Simulation summary

crystal; symmetry; system; theory; cell volume per atom [A^3/atom]
monoclinic Ge2BiInTe5; Cm; -; HSE06; 32.6
tetragonal K4H3F; I4/mmm; at 1.5 GPa; r2SCAN+D3(BJ); 19.4